DFT results

* C$_{8}$H$_{20}$N$_{10}$Ni (P2$_{1}$/c, #14): r²SCAN+rVV10 ΔE$_{f}$ -0.18 eV per atom
* TlCuPuSeS2 (P21/m): r²SCAN+rVV10 ΔE$_{f}$ -1.09 eV per atom
* NaLiAlTi(PO4)3 (C2): r2SCAN meta-GGA ΔE$_{f}$ -2.74 eV per atom
* Sc3GaO (P63/mmc): r2SCAN meta-GGA ΔE$_{f}$ -1.61 eV per atom
* Ba$_{3}$F$_{3}$N (P2$_{1}$/m, #11): r2SCAN meta-GGA ΔE$_{f}$ -2.88 eV per atom
* C$_{10}$H$_{17}$BN$_{4}$O$_{5}$ (P2$_{1}$, #4): r²SCAN+rVV10 ΔE$_{f}$ -0.38 eV per atom
* Ga$_{4}$PtRhSr$_{2}$ (Amm2, #38): r2SCAN meta-GGA ΔE$_{f}$ -0.73 eV per atom
* C$_{30}$H$_{24}$F$_{6}$N$_{8}$O$_{8}$S$_{2}$Zn (P$\bar{1}$, #2): r²SCAN+rVV10 ΔE$_{f}$ -0.41 eV per atom
* KLiSe$_{2}$ (I$\bar{4}$2d, #122): r²SCAN+rVV10 ΔE$_{f}$ -1.02 eV per atom
* In$_{3}$Rh$_{2}$Zr$_{2}$ (C2/m, #12): r2SCAN meta-GGA ΔE$_{f}$ -0.58 eV per atom
* AuCsTe$_{3}$ (C2/c, #15): r²SCAN+rVV10 ΔE$_{f}$ -0.49 eV per atom
* Se$_{3}$Ti$_{2}$ (C2/m, #12): r2SCAN meta-GGA ΔE$_{f}$ -1.32 eV per atom